Crystal  Symmetry  Case  Functional  Remark  Result  measured
tetragonal Pt-Zn compound Pt5Zn (101) surface  P4/mmm  film thickness 10.7 Å  r²SCAN+SOC  doubtful  density of states within about 0.2 eV of the Fermi energy 1.030 states/eV per atom  -
rhombohedral Y-Zn-Al compound Y4Zn3Al (10-10) surface  R-3m  film thickness 7.2 Å  HSE06  -  computed band gap Eg 0.0 eV  -
orthorhombic cadmium zinc telluride (Cd5ZnTe6)  I222  Se on the Te site (next to 3 Cd and 1 Zn), sublattice concentration 1/12  PET-OMAD-S (machine-learned potential)  -  substitutional energy -0.3 eV  -
monoclinic barium silver bismuth selenide (BaAgBiSe3)  P2_1/m  -  PBEsol  -  effective mass of electrons 0.27 m₀  -
RbK2Bi  P-6m2  (11-20) surface, 12.4 Å film  WC  -  E_vac − E_VBM 1.8 eV  -
monoclinic La5Si2O12  C2/m  -  HSE06  -  computed band gap Eg 0.0 eV  -
tetragonal strontium nickel germanide (SrNi2Ge2)  I4/mmm  (101)-oriented surface, film thickness 7.6 Å  r2SCAN  -  nearest-neighbor distance averaged over all atoms 2.428 Å; film thickness measured between the outermost atomic centers 6.476 Å; smallest interatomic separation 2.261 Å  -
tetragonal Fe-Pt compound FePt3  P4/mmm  Cr on the Pt site (site 2 of 2), sublattice concentration 1/24  r2SCAN  doubtful: the run may have ended in a false, metastable or unconverged electronic or spin state  substitutional energy 0.0 eV  -
trigonal Ti-Ta-Ru-Al compound TiTa2Ru6Al3  P-3m1  neutral Ru monovacancy (next to 4 Al and 4 Ta), 36 atoms per supercell  r2SCAN  -  average nearest-neighbor outward relaxation at the defect site -0.039 Å; greatest distance moved by any host atom 0.057 Å  -
tetragonal V-Pt compound V2Pt3  I4/mmm  neutral C interstitial, 25 atoms per supercell  MS-B86bl  -  density of states within about 0.4 eV of the Fermi energy 0.742 states/eV per atom  -
ScSi2NbO8  I-4  -  r²SCAN50  -  computed max. energy gap near EF 7.823 eV; computed electronic gap between occupied and empty levels 7.823 eV  -
CrAlSe3  P21/m  sheet, 1 layer  TASK  -  maximum spin magnetic moment on a single atom 3.466 Bohr magnetons  -
D022 VPd3  I4/mmm  Ta substituting for V, 1 in 8  PBEsol  doubtful  density of states within about 0.4 eV of the Fermi energy 0.815 states/eV per atom; spin polarization P close to the Fermi level 11.96 %; cell spin magnetic moment 2.239 Bohr magnetons; maximum spin magnetic moment on a single atom 0.892 Bohr magnetons  -
zinc-blende MgSe  F-43m  -  HSE06  -  computed max. energy gap near EF 3.651 eV; computed electronic gap between occupied and empty levels 3.651 eV  band gap 4.0 eV (zincblende)
trigonal Sc-Co-Zn compound ScCoZn  P31m  Pt on the Co site (next to 6 Sc and 3 Zn), sublattice concentration 1/9  r²SCAN+rVV10  -  substitutional energy -2.3 eV  -
trigonal barium indium chromium fluoride (BaInCrF6)  P3m1  neutral Cr monovacancy, 54 atoms per supercell  HSE06  doubtful: the run may have ended in a false, metastable or unconverged electronic or spin state  computed max. energy gap near EF 1.540 eV; computed electronic gap between occupied and empty levels 1.540 eV; cell spin magnetic moment 16 Bohr magnetons  -